First-principles data

Ag$_3$CsTe$_3$ (C2/m)
functional: r2SCAN
net magnetic moment: 0.0 μB/atom

Ti$_3$ZnLa$_2$O$_{10}$ (I$\bar{4}$m2)
functional: HSE06
theoretical band gap: 3.7 eV

Tm5Y11O24 (P1)
functional: r2SCAN
density: 6.26 g/cm³
energy above competing phases: 3 meV/atom

Mn$_3$As(130) slab (Cmcm)
functional: r2SCAN
work function: 4.2 eV